Calculated properties

Q: What does LDA give for tetragonal Sc<sub>2</sub>O<sub>2</sub>Se (I4/mmm, tetragonal)?
A: The volume per atom is 14.0 A^3/atom.

Task: estimate the PET-OMat-S (machine-learned potential) result for tetragonal BeGeP<sub>2</sub> (I-42d, tetragonal) ([001] axis strained uniaxially by +3%) (remark: without LO-TO splitting).
Answer: top zone-centre optical mode 584 cm-1

Q: What does GFN1-xTB (tight binding) give for GaB3N2As2 (P3m1)?
A: The density of states within about 0.2 eV of the Fermi energy is 0.216 states/eV per atom.

Q: What does r²SCAN give for orthorhombic sodium nickel phosphate (NaNiPO<sub>4</sub>) (Pnma, orthorhombic)?
A: The computed lowest unoccupied minus highest occupied band energy on the Brillouin-zone sampling grid (can exceed the band gap, 0 if smaller than 0.1 eV) is 2.70 eV.

Q: What does GGA-PBEsol give for monoclinic Li<sub>4</sub>MgCdO<sub>4</sub> (C2/m, monoclinic) (at the lattice parameters of Li<sub>4</sub>MgGeO<sub>4</sub>)?
A: The computed lowest direct bandgap is 1.624 eV.

Task: estimate the MS2 result for MnP-type iridium monosilicide (Pnma, orthorhombic) (under an applied pressure of 5 GPa).
Answer: density of states within about 0.2 eV of the Fermi energy 0.356 states/eV per atom

Task: estimate the SevenNet-0 (machine-learned potential) result for a 2D sheet of NbReS<sub>4</sub> (biaxially strained in plane by +4.8%).
Answer: strain-induced change in total energy 48.72 meV atom⁻¹ and mean in-plane 2D stress (positive = tensile) 4.748 N/m

Task: estimate the GGA-PBEsol result for monoclinic ordered W<sub>0.5</sub>Mo<sub>0.5</sub>O<sub>3</sub> (P2<sub>1</sub>, monoclinic) (remark: doubtful).
Answer: conduction-band effective mass 0.50 mₑ